Calculated properties

At the DFT (r2SCAN) level, a neutral vacant I site (VI) in K2TeBr4I2 (C2/m, monoclinic) (36-atom supercell, referenced to the pure elements) shows a defect formation energy of 1.25 eV. At the DFT-LDA level, a neutral Ti interstitial in spinel CdIn2O4 (Fd-3m) (28-atom cell, from the pure elements) (remark: doubtful: it includes the strain energy of another functional's geometry) shows a defect formation energy of -0.36 eV. According to DFT (PBEsol), a neutral vacant Sb site (VSb) in double perovskite Ba2LuSbO6 (40-atom supercell, referenced to the pure elements) (remark: doubtful) has a defect formation energy of 12.99 eV. At the rev-vdW-DF2 level, a neutral vacant As site (VAs) (8-fold site) in Ca2CdAs2 (Cmc21, orthorhombic) (30-atom supercell, referenced to the pure elements) (remark: doubtful: it includes the strain energy of another functional's geometry) shows a defect formation energy of 2.85 eV.